First-principles data

Within harmonic transition-state theory on rev-vdW-DF2, decomposition of adsorbed Ir(CH2CHCH2)3 to adsorbed Ir(CH2CHCH2)2 and adsorbed CH2CHCH2 on Al/Ir-terminated IrAl(110) (remark: this method missed its lab check on barriers; a bond is so stretched that an adsorbate may be little more than its pieces; only an estimate, as no saddle converged) is found to have a base-10 logarithm of the per-site reverse rate constant in s⁻¹ at 300 °C and unit coverages of -16.6.